Calculations on perovskite-type SrTiO3 in which lanthanum replaces 1 of the strontium atoms and aluminum replaces 1 of the titanium atoms in 4 formula units (lowest-energy configuration found, (001) film under +1% biaxial strain, space group P1, pseudocubic axes with a ≤ b) with PBEsol on r2SCAN+rVV10 geometries (remark: not checked against measurements; for one orientation of the dopants) yield a mean O Born charge Z* parallel to a of -2.96 e, an average Born effective charge of O along the b axis of -2.90 e and an average Born effective charge of O along the c axis of -2.98 e. Calculations on the model's 41 O atoms bonded to four Hf in the orthorhombic HfO2 in a stack of o-HfO2(100) on a-Al2O3 with PBEsol on HSE06 geometries (remark: atoms' shifts narrowly missed their lab check; one small model of the interface) yield a mean initial-state O 1s binding-energy shift (relative to the mean line inside the orthorhombic HfO2) of 0.19 eV, a lowest initial-state O 1s binding-energy shift (relative to the mean line inside the orthorhombic HfO2) of -0.10 eV and a highest initial-state O 1s binding-energy shift (relative to the mean line inside the orthorhombic HfO2) of 0.46 eV.